Ag2SnFCl5 [I4mm] / r2SCAN (remark: doubtful: it relaxed to a cell whose proportions differ from the given one's by over 8%) / hole mass (harmonic mean over directions): 0.620 m_e
Ca4BiTe2I [I4/mmm] / r2SCAN+rVV10 / hole mass (harmonic mean over directions): 0.439 m_e